DFT results

* TiSn(PO4)2 [P21/m]: r2SCAN meta-GGA elastic constant C46 1.8 GPa